Simulation summary

Task: estimate the r2SCAN on HSE06 geometries result for the complex formed by interstitial H and a Mg atom occupying a B lattice site in hexagonal BN (at the measured lattice, charge +1, spin 1/2, about C1 symmetry, nucleus: B with 3 N at 1.44 Å, 1.44 Å from the atom with the most spin) (remark: in a test radical the isotropic part was over 25% off the all-electron value).
Answer: isotropic component of the boron-11 hyperfine interaction -19.6 MHz and A_dip(¹¹B) (A∥ = A_iso + 2A_dip) 2.88 MHz